Calculated properties

Q: What does SCAN give for MnPt₆In [P4/mmm]?
A: The near-Fermi-level density of states (DOS, window half-width ≈ 0.2 eV) is 0.709 states/eV per atom, the spin polarisation in the vicinity of the Fermi level is 19.57 % and the largest local spin magnetic moment μ_spin is 3.997 Bohr magnetons.